Relaxed structures from a DFT study of the step SiMe3(NMe2) → SiMe3* + NMe2* on bare MgO(100)

They can include metastable forms, forms that only their symmetry keeps from distorting, and reference structures, such as a clean host or a free molecule. Many lattices were held, and may come from another functional. Learned potentials proposed many of the starting structures, and made any amorphous part.

A slab (5 C, 15 H, 48 Mg, 1 N, 48 O and 1 Si atoms), relaxed in r2SCAN+rVV10 with the first 32 atoms held:
118
Lattice="11.8655 0 0 0 11.8655 0 0 0 18" pbc="T T F"
O 1.464 1.476 4.75
O 4.431 1.476 4.75
O 7.397 1.476 4.75
O 10.364 1.476 4.75
Mg 2.948 2.96 4.79
Mg 5.915 2.96 4.79
Mg 8.881 2.96 4.79
Mg 11.847 2.96 4.79
O 1.464 4.442 4.75
O 4.431 4.442 4.75
O 7.397 4.442 4.75
O 10.364 4.442 4.75
Mg 2.948 5.926 4.79
Mg 5.915 5.926 4.79
Mg 8.881 5.926 4.79
Mg 11.847 5.926 4.79
O 1.464 7.408 4.75
O 4.431 7.408 4.75
O 7.397 7.408 4.75
O 10.364 7.408 4.75
Mg 2.948 8.892 4.79
Mg 5.915 8.892 4.79
Mg 8.881 8.892 4.79
Mg 11.847 8.892 4.79
O 1.464 10.375 4.75
O 4.431 10.375 4.75
O 7.397 10.375 4.75
O 10.364 10.375 4.75
Mg 2.948 11.859 4.79
Mg 5.915 11.859 4.79
Mg 8.881 11.859 4.79
Mg 11.847 11.859 4.79
Mg 7.384 4.429 6.777
O 2.934 11.845 6.846
Mg 1.47 1.472 6.863
Mg 4.433 1.479 6.869
Mg 7.374 1.489 6.899
Mg 10.368 1.47 6.863
O 2.942 2.963 6.86
O 5.94 2.987 6.893
O 8.858 2.99 6.905
O 11.839 2.959 6.86
Mg 1.473 4.437 6.86
Mg 4.442 4.421 6.898
Mg 10.365 4.441 6.881
O 2.952 5.929 6.859
O 5.945 5.905 6.903
O 8.855 5.9 6.906
O 11.843 5.926 6.86
Mg 1.469 7.412 6.859
Mg 4.424 7.414 6.863
Mg 7.397 7.411 6.88
Mg 10.374 7.418 6.859
O 2.946 8.889 6.858
O 5.914 8.885 6.86
O 8.881 8.888 6.86
O 11.849 8.894 6.855
Mg 1.466 10.377 6.856
Mg 4.427 10.381 6.863
Mg 7.392 10.384 6.86
Mg 10.367 10.38 6.859
O 5.917 11.854 6.86
O 8.883 11.863 6.86
O 11.843 11.857 6.858
O 4.374 1.421 8.887
Mg -0.001 2.954 8.935
Mg 0.006 5.928 8.926
Mg 2.938 5.921 8.93
Mg 2.946 8.896 8.936
Mg 5.909 8.911 8.934
Mg 8.883 8.917 8.926
Mg 11.856 8.9 8.931
Mg 8.876 11.849 8.931
Mg 2.94 11.851 8.931
Mg 11.851 11.856 8.936
O 1.448 1.471 8.964
O 7.419 1.482 8.965
O 10.377 1.464 8.976
Mg 2.941 2.938 8.962
Mg 8.942 2.888 8.98
O 1.462 4.442 8.972
O 10.362 4.439 8.976
O 4.434 4.467 8.961
Mg 5.84 5.99 8.977
Mg 8.964 6.01 8.988
O 1.466 7.407 8.971
O 4.417 7.424 8.975
O 7.393 7.409 8.975
O 10.389 7.434 8.954
O 1.46 10.371 8.97
O 4.426 10.36 8.965
O 7.397 10.374 8.973
O 10.362 10.377 8.971
Mg 5.893 11.853 8.963
Mg 5.79 2.84 9.254
O 7.462 4.512 9.513
Si 7.618 4.678 11.194
H 8.259 2.262 11.345
N 5.543 2.615 11.302
H 5.201 5.332 11.332
H 9.966 5.758 11.279
H 8.702 7.023 11.275
H 5.088 0.528 11.4
H 6.823 0.942 11.439
H 3.452 2.17 11.394
H 3.875 3.904 11.427
C 8.941 5.999 11.577
C 5.835 1.287 11.765
C 4.214 2.916 11.758
C 8.435 3.168 11.931
C 6.109 5.511 11.916
H 9.514 3.323 12.044
H 6.267 6.59 12.019
H 8.947 6.008 12.675
H 5.806 1.18 12.869
H 4.102 2.891 12.862
H 8.012 2.956 12.916
H 5.893 5.099 12.906

A slab (5 C, 15 H, 48 Mg, 1 N, 48 O and 1 Si atoms), relaxed in rev-vdW-DF2 with the first 32 atoms held:
118
Lattice="11.8655 0 0 0 11.8655 0 0 0 18" pbc="T T F"
O 1.464 1.476 4.75
O 4.431 1.476 4.75
O 7.397 1.476 4.75
O 10.364 1.476 4.75
Mg 2.948 2.96 4.79
Mg 5.915 2.96 4.79
Mg 8.881 2.96 4.79
Mg 11.847 2.96 4.79
O 1.464 4.442 4.75
O 4.431 4.442 4.75
O 7.397 4.442 4.75
O 10.364 4.442 4.75
Mg 2.948 5.926 4.79
Mg 5.915 5.926 4.79
Mg 8.881 5.926 4.79
Mg 11.847 5.926 4.79
O 1.464 7.408 4.75
O 4.431 7.408 4.75
O 7.397 7.408 4.75
O 10.364 7.408 4.75
Mg 2.948 8.892 4.79
Mg 5.915 8.892 4.79
Mg 8.881 8.892 4.79
Mg 11.847 8.892 4.79
O 1.464 10.375 4.75
O 4.431 10.375 4.75
O 7.397 10.375 4.75
O 10.364 10.375 4.75
Mg 2.948 11.859 4.79
Mg 5.915 11.859 4.79
Mg 8.881 11.859 4.79
Mg 11.847 11.859 4.79
Mg 7.384 4.428 6.787
O 8.882 -0.001 6.89
Mg 1.472 1.472 6.892
Mg 4.439 1.484 6.906
Mg 7.374 1.49 6.932
Mg 10.367 1.471 6.893
O 2.945 2.963 6.89
O 5.942 2.987 6.91
O 8.86 2.991 6.936
O 11.84 2.959 6.889
Mg 1.474 4.437 6.888
Mg 4.446 4.419 6.932
Mg 10.366 4.442 6.91
O 2.955 5.927 6.89
O 5.946 5.904 6.936
O 8.855 5.899 6.938
O 11.844 5.925 6.889
Mg 1.47 7.412 6.888
Mg 4.426 7.412 6.893
Mg 7.397 7.411 6.91
Mg 10.373 7.417 6.891
O 2.947 8.888 6.887
O 5.915 8.884 6.89
O 8.881 8.889 6.889
O 11.849 8.894 6.884
Mg 1.467 10.377 6.885
Mg 4.428 10.381 6.892
Mg 7.393 10.384 6.888
Mg 10.367 10.38 6.888
O 2.938 11.848 6.876
O 5.918 11.855 6.89
O 11.844 11.857 6.887
O 4.382 1.426 8.953
O 1.452 1.473 9.021
O 7.418 1.487 9.024
O 10.378 1.465 9.033
Mg 2.945 2.941 9.019
Mg 8.937 2.896 9.038
Mg -0.001 2.954 8.994
O 1.465 4.442 9.029
O 10.361 4.44 9.03
O 4.443 4.462 9.024
Mg 0.005 5.928 8.984
Mg 2.941 5.922 8.99
Mg 5.852 5.981 9.039
O 1.468 7.408 9.027
O 4.421 7.422 9.034
O 7.395 7.405 9.031
O 10.388 7.433 9.008
Mg 2.947 8.897 8.996
Mg 5.91 8.909 8.994
Mg 8.884 8.915 8.985
Mg 11.856 8.9 8.989
O 1.462 10.372 9.027
O 4.428 10.362 9.021
O 7.398 10.375 9.029
O 10.363 10.378 9.028
Mg 2.942 11.852 8.991
Mg 5.897 11.854 9.019
Mg 8.878 11.851 8.99
Mg 11.853 11.856 8.995
Mg 8.959 6.003 9.052
Mg 5.803 2.846 9.36
O 7.466 4.509 9.635
Si 7.636 4.676 11.337
N 5.583 2.624 11.413
H 10.001 5.766 11.366
H 8.726 7.041 11.366
H 6.879 0.95 11.538
H 8.362 2.26 11.495
H 3.91 3.921 11.541
H 5.221 5.403 11.497
H 5.132 0.531 11.57
H 3.489 2.174 11.572
C 8.973 6.013 11.682
C 5.896 1.302 11.895
C 4.262 2.937 11.897
C 8.488 3.177 12.091
C 6.139 5.528 12.093
H 9.566 3.37 12.231
H 6.332 6.606 12.234
H 9 6.04 12.789
H 5.907 1.221 13.011
H 4.182 2.948 13.013
H 8.044 2.95 13.075
H 5.912 5.084 13.077

A slab (5 C, 15 H, 48 Mg, 1 N, 48 O and 1 Si atoms), relaxed in PBEsol with the first 32 atoms held:
118
Lattice="11.8655 0 0 0 11.8655 0 0 0 18" pbc="T T F"
O 1.464 1.476 4.75
O 4.431 1.476 4.75
O 7.397 1.476 4.75
O 10.364 1.476 4.75
Mg 2.948 2.96 4.79
Mg 5.915 2.96 4.79
Mg 8.881 2.96 4.79
Mg 11.847 2.96 4.79
O 1.464 4.442 4.75
O 4.431 4.442 4.75
O 7.397 4.442 4.75
O 10.364 4.442 4.75
Mg 2.948 5.926 4.79
Mg 5.915 5.926 4.79
Mg 8.881 5.926 4.79
Mg 11.847 5.926 4.79
O 1.464 7.408 4.75
O 4.431 7.408 4.75
O 7.397 7.408 4.75
O 10.364 7.408 4.75
Mg 2.948 8.892 4.79
Mg 5.915 8.892 4.79
Mg 8.881 8.892 4.79
Mg 11.847 8.892 4.79
O 1.464 10.375 4.75
O 4.431 10.375 4.75
O 7.397 10.375 4.75
O 10.364 10.375 4.75
Mg 2.948 11.859 4.79
Mg 5.915 11.859 4.79
Mg 8.881 11.859 4.79
Mg 11.847 11.859 4.79
Mg 7.394 4.438 6.823
Mg 1.468 1.473 6.876
Mg 4.436 1.48 6.89
Mg 7.392 1.484 6.902
Mg 10.368 1.472 6.878
O 2.948 2.958 6.874
O 5.936 2.98 6.924
O 8.864 2.981 6.914
O 11.846 2.956 6.872
Mg 1.466 4.441 6.871
Mg 4.44 4.436 6.902
Mg 10.36 4.445 6.899
O 2.948 5.93 6.868
O 5.936 5.908 6.914
O 8.859 5.903 6.923
O 11.846 5.926 6.872
Mg 1.463 7.413 6.873
Mg 4.427 7.413 6.878
Mg 7.4 7.404 6.899
Mg 10.363 7.408 6.884
O 2.946 8.894 6.873
O 5.912 8.89 6.872
O 8.882 8.89 6.872
O 11.849 8.894 6.871
Mg 1.465 10.376 6.873
Mg 4.428 10.378 6.875
Mg 7.396 10.376 6.871
Mg 10.368 10.373 6.873
O 2.945 11.855 6.871
O 5.914 11.858 6.874
O 8.886 11.858 6.868
O 11.85 11.856 6.873
Mg 2.932 5.931 8.948
Mg 8.886 11.842 8.948
O 4.401 1.445 8.992
O 1.463 1.476 9.006
O 7.422 1.46 8.98
O 10.386 1.455 9
Mg 8.947 2.895 9.024
Mg 2.938 2.959 8.964
Mg 11.862 2.956 8.958
O 1.464 4.443 9.003
O 10.376 4.432 8.993
O 4.416 4.466 8.98
Mg 11.859 5.927 8.956
Mg 5.851 5.991 9.025
O 1.464 7.41 9.002
O 4.411 7.43 9
O 7.388 7.42 8.993
O 10.385 7.43 8.99
Mg 2.944 8.897 8.962
Mg 5.911 8.906 8.958
Mg 8.882 8.903 8.956
Mg 11.851 8.895 8.961
O 1.464 10.374 9.008
O 4.431 10.373 9.005
O 7.399 10.374 9.003
O 10.365 10.374 9.003
Mg 5.914 11.848 8.964
Mg 2.943 11.853 8.96
Mg 11.853 11.854 8.963
Mg 8.943 5.987 9.088
Mg 5.84 2.884 9.156
O 7.41 4.454 9.394
Si 7.42 4.462 11.143
H 8.746 2.168 11.294
N 6.003 3.044 11.333
H 9.891 5.658 11.259
H 5.126 5.786 11.295
H 8.616 6.933 11.262
H 7.171 1.259 11.36
H 4.217 4.21 11.362
C 8.835 5.876 11.517
H 9.775 3.603 11.598
H 6.561 6.815 11.6
C 8.763 3.186 11.724
C 6.144 5.803 11.726
H 5.454 1.053 11.77
H 4.012 2.493 11.771
C 6.329 1.73 11.886
C 4.689 3.369 11.888
H 8.819 5.858 12.625
H 8.623 3.016 12.809
H 5.974 5.663 12.81
H 6.559 1.756 12.975
H 4.716 3.598 12.977

A slab (5 C, 15 H, 48 Mg, 1 N, 48 O and 1 Si atoms), relaxed in HSE06-D3(BJ) with the first 32 atoms held:
118
Lattice="11.8655 0 0 0 11.8655 0 0 0 18" pbc="T T F"
O 1.464 1.476 4.75
O 4.431 1.476 4.75
O 7.397 1.476 4.75
O 10.364 1.476 4.75
Mg 2.948 2.96 4.79
Mg 5.915 2.96 4.79
Mg 8.881 2.96 4.79
Mg 11.847 2.96 4.79
O 1.464 4.442 4.75
O 4.431 4.442 4.75
O 7.397 4.442 4.75
O 10.364 4.442 4.75
Mg 2.948 5.926 4.79
Mg 5.915 5.926 4.79
Mg 8.881 5.926 4.79
Mg 11.847 5.926 4.79
O 1.464 7.408 4.75
O 4.431 7.408 4.75
O 7.397 7.408 4.75
O 10.364 7.408 4.75
Mg 2.948 8.892 4.79
Mg 5.915 8.892 4.79
Mg 8.881 8.892 4.79
Mg 11.847 8.892 4.79
O 1.464 10.375 4.75
O 4.431 10.375 4.75
O 7.397 10.375 4.75
O 10.364 10.375 4.75
Mg 2.948 11.859 4.79
Mg 5.915 11.859 4.79
Mg 8.881 11.859 4.79
Mg 11.847 11.859 4.79
O 2.943 2.963 6.846
O 11.84 2.959 6.848
Mg 1.473 4.437 6.849
Mg 7.385 4.43 6.779
O 2.951 5.93 6.846
O 11.844 5.926 6.847
Mg 1.469 7.412 6.85
Mg 10.375 7.42 6.848
O 2.946 8.889 6.847
O 5.914 8.885 6.848
O 8.882 8.889 6.847
O 11.85 8.894 6.844
Mg 1.466 10.376 6.847
Mg 7.392 10.384 6.849
Mg 10.367 10.379 6.85
O 2.935 11.845 6.832
O 5.919 11.854 6.846
O 8.885 11.862 6.847
O 11.844 11.856 6.847
Mg 1.471 1.472 6.853
Mg 4.434 1.478 6.854
Mg 7.376 1.487 6.884
Mg 10.37 1.467 6.852
O 5.942 2.987 6.891
O 8.861 2.99 6.889
Mg 4.442 4.421 6.884
Mg 10.366 4.441 6.867
O 5.945 5.905 6.889
O 8.857 5.901 6.891
Mg 4.422 7.415 6.852
Mg 7.396 7.411 6.867
Mg 4.428 10.381 6.853
O 4.374 1.418 8.858
O 1.451 1.472 8.949
O 7.426 1.476 8.938
Mg 2.944 2.941 8.93
Mg 8.947 2.882 8.943
Mg 0.001 2.954 8.907
O 4.431 4.471 8.935
Mg 0.006 5.926 8.898
Mg 2.937 5.921 8.901
Mg 5.837 5.992 8.942
Mg 8.967 6.012 8.948
O 10.39 7.434 8.934
Mg 2.946 8.897 8.909
Mg 5.909 8.912 8.906
Mg 8.881 8.917 8.898
Mg 11.855 8.9 8.904
O 4.428 10.361 8.95
Mg 8.877 11.848 8.902
Mg 2.942 11.852 8.9
Mg 5.896 11.854 8.93
Mg 11.853 11.856 8.909
O 10.381 1.462 8.957
O 1.463 4.443 8.955
O 10.366 4.438 8.954
O 1.467 7.407 8.956
O 4.418 7.426 8.957
O 7.393 7.411 8.953
O 1.462 10.371 8.956
O 7.398 10.374 8.955
O 10.363 10.377 8.957
Mg 5.791 2.837 9.201
O 7.46 4.507 9.445
Si 7.614 4.667 11.119
H 9.958 5.744 11.214
H 8.695 7.008 11.212
H 3.471 2.159 11.348
H 8.239 2.252 11.268
N 5.552 2.609 11.25
H 5.199 5.297 11.262
H 5.095 0.531 11.355
H 6.827 0.937 11.368
H 3.883 3.889 11.361
C 8.935 5.985 11.512
C 5.846 1.285 11.707
C 4.227 2.908 11.702
C 8.448 3.16 11.837
C 6.107 5.507 11.83
H 9.53 3.312 11.901
H 6.261 6.589 11.89
H 8.937 5.989 12.609
H 5.835 1.179 12.81
H 4.116 2.898 12.804
H 8.067 2.965 12.842
H 5.91 5.131 12.837
